DFT results

According to r2SCAN, an extra La atom in amorphous Y2O3 (charge +3, Fermi level at mid-gap, mean over cells' lowest sites) (remark: not checked against measurements; a learned potential made the glass; the glass settled further in some cells) has a solution energy (against bulk La) of -5.34 eV and a solution energy (against a free La atom) of -9.27 eV.